Calculated properties

tin cluster containing 2 atoms on alpha-cristobalite SiO₂(101), single silanol density 4.9 per nm² (lowest-lying isomer found, unreacted with the support) was studied in HSE06+D3(BJ)//r2SCAN+rVV10 (remark: the same calculation in r2SCAN+rVV10 missed its lab check), where its energy per atom to break the cluster up completely into isolated adatoms on the surface equals 0.85 eV, its adatom detachment energy (one atom, final state an isolated adatom) equals 1.70 eV and its mean adsorption energy per atom relative to free atoms (positive = exothermic) equals 1.64 eV.
An inhibitor layer of benzenethiol (bound by PhSH → C6H5S* + ½ H2) on pristine Cu(111) (supercell area of 1.48 nm²) was studied in RPBE//r2SCAN+rVV10 (remark: r2SCAN+rVV10 missed its lab check on layers' densities and losses), where its mean reaction energy of the molecules added between 0 and 0.7 per nm² equals 0.14 eV, its mean reaction energy of the molecules added between 0.7 and 1.3 per nm² equals 0.17 eV, its mean reaction energy of the molecules added between 1.3 and 2 per nm² equals 0.10 eV, its mean reaction energy of the molecules added between 2 and 2.7 per nm² equals -0.17 eV, its mean reaction energy of the molecules added between 2.7 and 3.4 per nm² equals 0.26 eV and its mean reaction energy of the molecules added between 3.4 and 4 per nm² equals 0.38 eV.
Within r2SCAN + Boltzmann transport, D022 niobium trialuminide (D0_22 structure) (remark: this method missed its lab check) is found to have a phonon-limited electrical resistivity along a at 295 K of 24.3 μΩ·cm, a ρph along the c axis at 295 K of 21.1 μΩ·cm and an average electrical resistivity over crystal directions at 295 K, phonon scattering only of 23.1 μΩ·cm.
Within HSE06 hybrid DFT, gold in an interstitial position in baddeleyite-type hafnium(IV) oxide (charge +2, spin 1/2, about Ci symmetry, nucleus: O with 1 Au at 2.09 Å and 3 Hf at 2.13 to 2.26 Å, 2.09 Å from the atom with the most spin, mean of 2 alike) (remark: this charge is never the stable one) is found to have a Fermi contact hyperfine coupling a_iso of ¹⁷O of -38.4 MHz, a ¹⁷O anisotropic hfi parameter (A∥ − a)/2 of -24.1 MHz, a nuclear quadrupole coupling constant of ¹⁷O of -5.35 MHz, a nuclear quadrupole coupling asymmetry η of 0.36, an integrated spin magnetization in the atom's Voronoi volume of 0.137 electrons and a s contribution to the site's PAW-sphere spin magnetisation of 0.005 electrons.
Within r2SCAN+rVV10 on rescaled PBEsol geometries, cleavage fracture on a (0001) plane decorated with Zn_Co substitutional defects in hexagonal cobalt metal (P6₃/mmc) (Zn coverage 4.78 atoms nm⁻² or 1 per 4 primitive 1×1 cells, no net cell charge, cleavage through a 1.98 Å interlayer gap) (remark: the same calculation in PBEsol missed its lab check) is found to have a segregation energy per Zn atom from the bulk to the relaxed fracture surface (negative for an embrittler) of -0.75 eV and a relaxed (W_sep − W_sep,pure)/W_sep,pure of -11.2 %.
Ta-site Mg in amorphous Ta₅₀N₃₂O₁₈ (sample mean, one value per site) was studied in RPBE on r2SCAN geometries (remark: not checked against measurements; a learned potential made the glass; sites were chosen for an easy hop of the host's atom), where its binding energy to a neighboring Ta vacancy (positive = attractive) equals 0.22 eV.
Within HSE06 hybrid DFT, regular O atom near the a-HfO₂/a-InGaZn₄O₇ interface (5.5 Å into the amorphous HfO2 from interface 2, total charge +1, reaction: among the atoms of O-H, a step that breaks O-H, O-Hf, Hf-H and Hf-O and forms Ga-O, O-Hf, O-Hf, Hf-O, Hf-O, Hf-O and O-H) (remark: one path at one site in one model; an end point may not be fully relaxed; not checked against measurements) is found to have an EFS − EIS of -1.35 eV.
Within B3LYP-D4/C-PCM, the aqueous cleavage of the Ge-O bond of Ge(OH)F2-OGe(OH)3 (a cluster model of GeO2) by HF with H3O⁺ (3 further explicit waters, etchant at 1 mol/L, its parts already together, associative path) (remark: this method missed its lab check) is found to have a G(top) − G(bottom) at 25 °C for the two points that set the ωB97M-V barrier of 32.3 kJ mol⁻¹.
Within B2GP-PLYP-D3(BJ)//ωB97X-D3(BJ), the gas-phase dissociative ionization e⁻ + WCl5(OiPr) → WCl5⁺ + OiPr + 2 e⁻ (remark: not checked against measurements) is found to have a thermodynamic energy threshold E_thr at 0 K of 11.70 eV.
Within r2SCAN meta-GGA, an O atom (bonded to 3 Ga; 2.80 Å from the defect) at an O vacancy (charge 0; the missing O was bonded to 3 Ga; nearest metals Ga at 1.5 Å, Ga at 1.7 Å, Ga at 2.2 Å, Ga at 3.3 Å and Ga at 3.5 Å) in am-Ga₂O₃ (remark: not checked against measurements; a learned potential made the glass; with the core hole its sign may differ) is found to have a ΔEB(O 1s, initial state) with respect to the pristine-film O average of 0.56 eV and an initial-state O 1s core-level binding energy shift relative to the same atom in the defect-free structure of 0.21 eV.
the gas-phase dissociative ionization e⁻ + TiCl3(acac) → TiCl2(acac) + Cl⁺ + 2 e⁻ (acac: acetylacetonato) was studied in PBE0-D3(BJ)//ωB97X-D3(BJ) (remark: not checked against measurements), where its thermodynamic energy threshold E_thr at 0 K equals 15.96 eV.
Within r2SCAN-D4//PBE0-D3(BJ), the gas-phase reaction PCl2I → PCl2 + I is found to have a BDE_298 of 183.2 kJ mol⁻¹.
Within rev-vdW-DF2//r2SCAN+rVV10, the etch step *RuCl + *Cl → RuCl2(g) (the Ru is an adatom, and takes Cl from the terrace) on (0001) surface of ruthenium carrying 1.0 Cl per nm² on the terrace (cell area 1.01 nm²) (remark: not checked against measurements) is found to have a surface reaction energy before product desorption of 0.22 eV.
the Zr(NH₂)₃⁻ + NH₂ channel of dissociative attachment to Zr(NH₂)₄ in the gas phase was studied in B2GP-PLYP-D3(BJ)//ωB97X-D3(BJ) (remark: not checked against measurements), where its thermodynamic energy threshold E_thr at 0 K equals 4.06 eV.
the (32-51) twin boundary in hcp Hf was studied in r2SCAN meta-GGA (remark: this method missed its lab check), where its γGB equals 0.894 J/m² and its GB excess volume per unit area equals 0.13 Å.
Within r2SCAN+rVV10, an N atom (bonded to 2 C and Hf, and to Ga of the surface) of intact adsorbed HfCp(NMe2)3 on amorphous InGaZnO4 with 6.9 OH per nm² (coverage 0.86 per nm²) (remark: one small patch, and a learned potential made the glass; the surface is metastable, as it has a lower form) is found to have a shortest N–C bond of 1.47 Å, a largest bonded N–C distance of 1.48 Å, a d(N–Hf) of 2.31 Å, a nitrogen–gallium bond distance to the surface of 1.99 Å and a height above the topmost non-hydrogen atom of the adsorbate-free surface of 1.2 Å.